DFT results

bixbyite yttrium oxide, interstitial Ta (Ta(i)) diffusion, path: the lowest for long-range travel, charge +2 | r2SCAN (remark: a change of spin could lower the barrier; the supercell may bias an open shell's anisotropy; not checked against measurements) | lowest slope of migration energy vs. tensile biaxial strain in the (001) plane among hop orientations -200 meV/% | strain derivative of the migration barrier for biaxial strain in the (001) plane (tensile positive), maximum over orientations 134 meV/% | minimum strain derivative of the migration barrier over orientations, uniaxial stress along [110] (tensile strain positive) -182 meV/% | largest (most positive) strain coefficient of the migration energy among orientations, under uniaxial tension along [110] 94 meV/%
α-quartz germanium dioxide, interstitial Fe (Fe(i)) diffusion, path: the lowest for long-range travel along one line, charge +3 | HSE06 (remark: the supercell may bias an open shell's anisotropy; not checked against measurements) | rate of change of the diffusion barrier with equibiaxial tensile strain in the (001) plane -61 meV/% | minimum strain derivative of the migration barrier over orientations, uniaxial stress along [100] (tensile strain positive) -44 meV/% | largest (most positive) strain coefficient of the migration energy among orientations, under uniaxial tension along [100] 10 meV/%
theta-alumina, interstitial Mo (Mo(i)) diffusion, path: the lowest for long-range travel along one line, charge +2 | r2SCAN (remark: a rival form or path lies close; the supercell may bias an open shell's anisotropy; not checked against measurements) | rate of change of the diffusion barrier with equibiaxial tensile strain in the (001) plane -424 meV/% | strain coefficient of the migration energy under uniaxial tension along [100] -142 meV/%